gas-phase reaction LaCp3(NH2Me) → LaCp3 + MeNH2 by ωB97M(2)//PBE0-D3(BJ) (remark: not checked against measurements) => bond dissociation enthalpy at 298 K 86.7 kJ/mol